MgAl6O10 (Cm, monoclinic) was studied in r²SCAN, where its shear modulus equals 110 GPa, its E equals 280 GPa, its Poisson ratio equals 0.27, its ρ equals 3.62 g cm⁻³, its bulk modulus −V(∂P/∂V) equals 205 GPa and its elastic anisotropy index Aᵁ equals 0.99.
Within r²SCAN+rVV10, CHKN2 (P212121, orthorhombic) is found to have a shear modulus of 5.8 GPa, an E of 16.2 GPa, a Poisson ratio of 0.40, a ρ of 1.91 g cm⁻³, a bulk modulus −V(∂P/∂V) of 28.1 GPa and an elastic anisotropy index Aᵁ of 4.5.
Within r²SCAN, AuZn2 (Cmcm, orthorhombic) is found to have a shear modulus of 36.3 GPa, an E of 98.7 GPa, a Poisson ratio of 0.36, a ρ of 12 g cm⁻³, a bulk modulus −V(∂P/∂V) of 116 GPa and an elastic anisotropy index Aᵁ of 0.26.
Within r²SCAN, Sr2SnO2Se2 (C2/m, monoclinic) is found to have a shear modulus of 28.6 GPa, an E of 73.4 GPa, a Poisson ratio of 0.29, a ρ of 5.33 g cm⁻³, a bulk modulus −V(∂P/∂V) of 56.3 GPa and an elastic anisotropy index Aᵁ of 0.80.